| Formula | System | Functional | Harmonic wavenumber (intensity-weighted mean) [cm-1] |
|---|---|---|---|
| otherwise H-covered Si(110) | band of the bend of GeH bonded to three Si (2 modes per cell) at the reacting site before the step Cl* + H* → HCl(g) (at two bonded surface atoms (Si-Cl and Ge-H)), 1.3 nm² cell | DFT (PBEsol) | 552 |